{"compound": "ZrCuSi", "space_group": "Pnma", "method": "DFT-r2SCAN", "Cu d bandwidth W_d (middle 80% of filled states) [eV]": 2.23}
{"compound": "half-Heusler MgCuBi", "space_group": "F-43m", "method": "DFT-r2SCAN", "Cu d bandwidth W_d (middle 80% of filled states) [eV]": 1.38}